Computed values

We ran HISS on an O vacancy filled by one H in amorphous In-Ga-Zn oxide, In:Ga:Zn atomic ratio 1:1:4 (Fermi level at the conduction-band minimum, relative to ½O₂ and ½H₂) (remark: a learned potential made the glass; not checked against measurements; some of its traps are shallow in r2SCAN, and may ionise in a larger cell) and found that its SD of E_form over sites (charge state -1) is 0.50 eV.
When O-deficient monoclinic HfO₂ (P21/c) with 3.12% of O sites vacant and uncompensated (supercell of Hf₃₂O₆₂, σ_ij = 0 for all components) is calculated with r2SCAN+rVV10 (remark: not checked against measurements), the orientationally averaged static dielectric constant, clamped cell is 17.6, the orientationally averaged ε_∞ is 5.01, the smallest principal component of the clamped static dielectric tensor is 14.3, the intermediate principal clamped static permittivity ε^S is 18.3 and the maximum principal static dielectric constant, strain-clamped is 20.0.
We ran HSE06 on r2SCAN geometries on an O atom (bonded to 1 Ga and 2 Zn; 2.83 Å from the defect) at interstitial H (charge -1; as H on metal; nearest metals In at 1.7 Å, Zn at 3.0 Å, Ga at 3.2 Å, Zn at 3.4 Å and Zn at 3.5 Å) in amorphous InGaZnO₄ generated with a cooling rate of 270 K/ps (remark: such values missed their lab check; a learned potential made the glass; usually not the lowest form at this charge) and found that its C_Q(¹⁷O) is 4.90 MHz.
We ran r2SCAN + spin-orbit coupling + Boltzmann transport with a constant relaxation time on hexagonal ZrNiAl (P-62m, hexagonal) (structure optimized with r2SCAN) (remark: the same calculation in r2SCAN missed its lab check on Hall coefficients for a constant mean free path; so anisotropic that a polycrystal's value can lie far from the mean) and found that its 295 K ordinary Hall coeff. (low field, B along a, − for electrons, + for holes) is -2.28 ×10⁻¹⁰ m³/C, its low-field ordinary R_H (295 K, H ∥ c) is 45.8 ×10⁻¹⁰ m³/C and its direction-averaged ordinary low-field Hall coefficient R_H at 295 K (negative for electrons) is 13.8 ×10⁻¹⁰ m³/C.
We ran r2SCAN + Boltzmann transport with a constant mean free path on rhombohedral BaCu₄As₂ (R-3m, rhombohedral) (structure optimized with r2SCAN) (remark: this method missed its lab check) and found that its 295 K ordinary Hall coeff. (low field, B along a, − for electrons, + for holes) is -11.2 ×10⁻¹⁰ m³/C, its low-field ordinary R_H (295 K, H ∥ c) is 7.77 ×10⁻¹⁰ m³/C and its direction-averaged ordinary low-field Hall coefficient R_H at 295 K (negative for electrons) is -4.90 ×10⁻¹⁰ m³/C.
We ran r2SCAN+rVV10 on Gd:ZrO₂ in the antipolar Pbca phase, 6.25 cation% Gd, with compensating V_O on 1.56% of O sites (lattice-matched to the polar phase's (111) plane under +3% biaxial strain, own minimum-energy orientation, cation disorder from a single Zr₃₀Gd₂O₆₃ SQS) (remark: not checked against measurements; 4f levels left out) and found that its calculated band gap (counting any defect levels) is 4.15 eV.
We ran r2SCAN on Cd on W's site at the coherent twin boundary on (112) in cubic W (Im-3m, cubic) and found that its Bader charge on Cd at the site closest to the fault plane is -0.12 e, its nearest-neighbor distance of Cd on the site nearest the fault plane is 2.798 angstrom, its QTAIM charge of Cd at a site remote from the fault is -0.12 e, its shortest interatomic distance to Cd at a site far from the fault is 2.805 angstrom and its ΔV_rel at a site remote from the fault plane is 2.6 Å3.
When La-substituted wurtzite Al₀.₇₅Sc₀.₂₅N (8.33% cation-site substitution) ((0001) thin film, in-plane biaxial strain +3%, one Al₃₂Sc₁₂La₄N₄₈ quasirandom supercell, homogeneous ferroelectric switching along the path through the planar h-BN-like configuration) is calculated with PBEsol (remark: the same calculation in r2SCAN+rVV10 missed its lab check; real films switch at far lower fields), the homogeneous-switching coercive field from the path's steepest slope, forward is 14.6 MV/cm and the backward intrinsic coercive field (maximum-slope estimate from the switching path) is 13.1 MV/cm.
We ran optB86b-vdW on r2SCAN geometries on In on Si's site in TiSi2 (Fddd) (remark: not checked against measurements) and found that its In impurity formation energy, referenced to bulk In and bulk Si is 1.79 eV.
We ran optB88-vdW//r2SCAN+rVV10 on the reaction O-H* + PCl3 → O-PCl2* + HCl on a-SiO₂ with a surface OH coverage of 4.1 per nm² (cell footprint 1.45 nm²) (remark: not checked against measurements; one patch of a glass that a learned potential made; the slab has a lower form) and found that its reaction energy from the separated reactants to the adsorbed products is -0.51 eV, its reaction energy from the separated reactants to the separated products is -0.13 eV and its desorption energy E_des of the gas-phase product is 0.38 eV.
We ran transition-state theory on r2SCAN+rVV10 on the reaction [I]* + Hf(NMe2)4 → NMe2* + [I]Hf(NMe2)3 (Hf(NMe2)4 = tetrakis(dimethylamido)hafnium) at a full inhibitor layer of iodoethane (bound by EtI → C2H5* + I*; 2.7 per nm²) on clean (111) surface of copper (1.48 nm² supercell, gas pressure 10 Pa) (remark: not checked against measurements; from a constrained structure, not a true saddle; with estimated vibrations) and found that its log10(ν / s⁻¹) of the reaction out of the adsorbed state at 250 °C is 9.9 and its log10 of the rate constant from the adsorbed state in s⁻¹ at 250 °C is -4.8.
When the reaction Mo(C6H6)2 → C12H11Mo* + H* (by C-H scission) at a full inhibitor layer of bis(dimethylamino)dimethylsilane (bound by SiMe2(NMe2)2 → SiC6H17N2* + ½ H2; 2.0 per nm²), less one molecule per cell, on clean (110) surface of molybdenum (1.54 nm² supercell, gas pressure 10 Pa) is calculated with transition-state theory on rev-vdW-DF2//r2SCAN+rVV10 (remark: not checked against measurements; a structure isn't fully relaxed; an unconfirmed saddle; assumes that the H is carried off; its electronic state is in doubt; the inhibitors move aside, over an unknown barrier; with estimated vibrations), the log10 of the net rate per site in s⁻¹ at 150 °C, ignoring competing reactions is 4.2, the log10 of the net rate per site in s⁻¹ at 250 °C, ignoring competing reactions is 4.2 and the log10 of the net rate per site in s⁻¹ at 350 °C, ignoring competing reactions is 4.1.
When the gas-phase reaction BF3 + H2S → BF2(SH) + HF is calculated with ωB97M(2)//PBE0-D3(BJ) (remark: not checked against measurements; the barrier from the reactants' complex may be much higher), the one-step activation enthalpy at 298 K relative to the separated reactants is 126.2 kJ mol⁻¹.
We ran PBEsol ΔSCF on r2SCAN+rVV10 geometries on a C atom (bonded to 2 F and C) of intact adsorbed hexafluorobutadiene on hydroxylated monoclinic HfO2(-111), with 2.3 terminal OH and 2.3 bridging OH per nm² (coverage 0.76 per nm²) (remark: its lab check passed, but had no case like this; a bond of the surface opens) and found that its C 1s core-level binding energy (CLBE, from the surface's pre-adsorption vacuum level, aligned to one measured peak) is 294.33 eV.
When a Hf atom (bonded to 5 O at 1.98 to 2.14 Å; 0.9 Å into the amorphous Hf0.5Zr0.5O2 from the interface) in a stack of amorphous Hf0.5Zr0.5O2 on amorphous SiO2 is calculated with r2SCAN ΔSCF on HSE06 geometries (remark: atoms' shifts narrowly missed their lab check; one small model of the interface; the frozen core made Hf's shifts 21% too large in test molecules), the hafnium 4f binding energy minus its average over the interior of the amorphous Hf₀.₅Zr₀.₅O₂ layer is 0.17 eV.
When phosphorus incorporated on the oxygen sublattice in wurtzite BeO (P6₃mc, hexagonal) (zero net charge, N↑ − N↓ = 1) is calculated with PBEsol (remark: its small supercell probably lowers the symmetry; from a small supercell, whose images affect the defect strongly), the nearest-neighbor P–Be distance is 1.92 angstrom, the d(P–Be) for the 2nd closest Be atom is 1.95 angstrom, the interatomic distance r(P–Be) to the 3rd closest Be atom is 1.98 angstrom and the P–Be distance (4th nearest Be atom) is 1.99 angstrom.
We ran PBE0-D3(BJ)/SMD//B3LYP-D4 on Si-N bond scission by aqueous H₃PO₄ in Si(OH)₃-NHSiH₃ (a model cluster for Si3N4) (associative pathway, 3 additional explicit waters, etchant concentration 1 mol/L) (remark: this method missed its lab check; the change with temperature is unreliable; ωB97M-V's Si-N barriers are far below those from measured etch rates) and found that its log10 of the per-bond transition state theory rate in s⁻¹ at 80 °C in 1 M etchant is 5.2 and its log10 of the per-bond transition state theory rate in s⁻¹ at 160 °C in 1 M etchant is 4.5.
We ran RPBE//rev-vdW-DF2 on Rh(EtCp)(cod) adsorbed on Rh(111) precovered with 1.3 (EtCp) per nm² (1.57 nm² cell, cod: 1,5-cyclooctadiene) (remark: the same calculation in rev-vdW-DF2 missed its lab check on clean surfaces) and found that its chemisorption or physisorption energy (negative if bound) is 0.51 eV and its adsorption energy relative to that on the clean surface (positive = destabilized) is 0.14 eV.
We ran r2SCAN on interstitial O next to interstitial O in cubic Y2O3 (Ia-3) (charge -2) (remark: such values missed their lab check) and found that its O 1s binding energy shift relative to defect-free bulk in the initial-state approximation (single atom 1.7 Å from the defect centre) is 1.72 eV, its O 1s binding energy shift relative to defect-free bulk in the initial-state approximation (single atom 1.9 Å from the defect centre) is -0.83 eV, its O 1s binding energy shift relative to defect-free bulk in the initial-state approximation (single atom 2.5 Å from the defect centre) is -0.74 eV, its initial-state O 1s core-level binding-energy shift relative to the perfect crystal (single atom 2.8 Å from the defect center, lower value of the 2 inequivalent sites at that distance) is -1.42 eV, its initial-state O 1s core-level binding energy shift relative to the pristine crystal for an atom 2.8 Å from the defect center (higher value of 2 inequivalent site types at that distance) is 1.91 eV and its O 1s binding energy shift relative to defect-free bulk in the initial-state approximation (single atom 3.0 Å from the defect centre) is -0.78 eV.
When polar orthorhombic (Pca21) Hf0.5Zr0.5O2 with In on 12.5% of the cation sites and compensating vacancies on 3.12% of the O sites (stress-free, one quasi-random Hf14Zr14In4O62 cell) is calculated with r2SCAN+rVV10, the mass density is 8.030 g/cm³ and the effective polar-mode frequency is 270 1/cm.
When SiCl₃OCH₃(ads) on NbSi₂(10-12) with Si termination is calculated with rev-vdW-DF2, the vibrational zero-point energy change accompanying adsorption is 0.01 eV, the net adsorbate charge (Bader partitioning of the electron density) is -0.05 e, the ΔWF on adsorption, 1.53 nm² per adsorbate is -0.12 eV and the highest unscaled harmonic adsorbate frequency ω_max is 3027 1/cm.
We ran LDA on TiO₂:Ga (rutile, 2 Ga_Ti + 1 V_O in 8 f.u.) ((110) layer lattice-matched by strain to MoO₂, lowest in energy of the arrangements tried, space group P1, parent rutile cell axes with a ≤ b) (remark: the same calculation in PBEsol on the r2SCAN+rVV10 structure missed its lab check; for one orientation of the dopants) and found that its electronic dielectric constant along a is 5.59, its ε_∞ along b is 5.60 and its ε_∞ along c is 6.62.
When the aqueous conversion of [Co(C2H3O2)(H2O)5]²⁺ (octahedral, singlet, ligand bound by 1 carboxyl O) to [Co(C2H3O2)(H2O)4]²⁺ (octahedral, singlet, ligand bound by 2 carboxyl O) (balanced by liquid water; ligand, in any protonation state: acetate) is calculated with PBE0-D3(BJ)/SMD//B3LYP-D4 with no outer waters (remark: not checked against measurements), the change in standard Gibbs free energy at 25 °C is 11.5 kJ mol⁻¹.
When oxygen incorporated on the phosphorus sublattice in InP (charge 0, spin 1/2, about Td symmetry, nucleus: P with 4 In at 2.56 to 2.57 Å, 8.32 Å from the atom with the most spin, mean of 12 alike) is calculated with r2SCAN on HSE06 geometries (remark: the isotropic part lacks core polarization), the isotropic ³¹P hyperfine coupling constant is 27.2 MHz and the axial hyperfine parameter b of phosphorus-31 (with A∥ = a + 2b) is 1.86 MHz.
We ran transition-state theory on optB88-vdW//r2SCAN+rVV10 on the reaction MoCl5 → MoCl4* + Cl* at a full inhibitor layer of pivalic acid (bound by tBuCOOH + OH* → C5H9O2* + H2O; 3.6 per nm²) on a-Al₂O₃ with a surface OH coverage of 7.2 per nm² (1.11 nm² supercell, gas pressure 10 Pa) (remark: not checked against measurements; from a constrained structure, not a true saddle; one patch of a glass that a learned potential made; the final products' energy is unknown; the slab has a lower form; with estimated vibrations) and found that its log10 of the net rate per site in s⁻¹ at 250 °C, ignoring competing reactions is -33.5, its log10 of the net rate per site in s⁻¹ at 400 °C, ignoring competing reactions is -26.5 and its log10 of the net rate per site in s⁻¹ at 550 °C, ignoring competing reactions is -22.1.
We ran HSE06+rVV10 on r2SCAN+rVV10 geometries on one Zr atom on unsupported monolayer h-BN with a di-vacancy defect (adsorption geometry, 70-atom sheet under periodic boundary conditions) and found that its HOMO energy referenced to vacuum at the atom-bearing face is -3.76 eV and its lowest unoccupied level relative to vacuum on the atom side is -2.41 eV.
When iron incorporated on the silicon sublattice in orthorhombic NiSi (Pnma, orthorhombic) is calculated with r2SCAN, the relaxation volume in a 192-site supercell is 0.8 Å3, the nearest defect atom–Ni distance is 2.40 angstrom, the distance of the Fe defect atom from the centre of its site is 0.16 angstrom, the Bader net charge of the iron atom forming the defect is 0.58 e and the local magnetic moment of the Fe defect atom, positive when parallel to the cell's total moment is 3.17 Bohr magnetons.
When a two-atom system of uncharged C and Sb in free space (lowest state found, E(AB) − E(A) − E(B)) is calculated with scalar-relativistic r2SCAN (remark: not checked against measurements), the two-body interaction energy at 1.1 Å separation is 34.41 eV, the two-body interaction energy at 1.2 Å separation is 20.31 eV, the two-body interaction energy at 1.3 Å separation is 10.82 eV, the two-body interaction energy at 1.4 Å separation is 4.605 eV, the two-body interaction energy at 1.5 Å separation is 0.702 eV and the two-body interaction energy at 1.6 Å separation is -1.609 eV.
We ran r2SCAN+rVV10 on a P4mm BaTiO₃(001) slab between two SrO-terminated SrRuO₃(001) electrodes held at the same potential (film: 17 cation layers, termination: TiO₂, biaxial strain: -3%, electrodes: SrRuO₃ (cubic perovskite) strained to the film, model: abrupt single-domain, layer order: interface to interface in the direction of P) (remark: not checked against measurements) and found that its out-of-plane component of the cation–anion relative polar displacement for cation layer 7 is 0.19 angstrom, its out-of-plane component of the cation–anion relative polar displacement for cation layer 8 is 0.17 angstrom, its out-of-plane component of the cation–anion relative polar displacement for cation layer 9 is 0.19 angstrom, its out-of-plane component of the cation–anion relative polar displacement for cation layer 10 is 0.17 angstrom, its out-of-plane component of the cation–anion relative polar displacement for cation layer 11 is 0.19 angstrom and its out-of-plane component of the cation–anion relative polar displacement for cation layer 12 is 0.17 angstrom.
When a periodic (001) heterostructure of rutile-structured TiO₂ and SiO₂ (3/3 cation-layer stacking, stress-free Amm2 structure, axes of the ideal rutile cell, a ≤ b) is calculated with PBEsol (remark: not checked against measurements), the lattice parameter along the a axis is 4.377 angstrom, the cell parameter along the b axis is 4.377 angstrom, the c lattice parameter is 2.847 angstrom, the V_f.u. is 27.27 Å3 and the maximum deviation of the cell angles from 90° is 0.5 °.
When the reaction butanal → C4H7O* + H* (as an enolate) on Cu native-oxide surrogate, Cu₂O(100) with 5.6 bridging OH per square nanometer (1.43 nm² supercell, gas pressure 10 Pa) is calculated with transition-state theory on HSE06-D3(BJ)//r2SCAN+rVV10 (remark: r2SCAN+rVV10 missed its lab check on sticking probabilities; a lower path may exist; with estimated vibrations), the log10 of the rate constant from the adsorbed state in s⁻¹ at 250 °C is -4.6.
We ran rev-vdW-DF2 on the reaction cyclo[CCHCHCHCHCH]* + O* → cyclo[CCCHCHCHCH]* + OH* on Ru(10-11) (remark: this method missed its lab check) and found that its activation energy E_a (reference: reactants adsorbed separately) is 1.54 eV.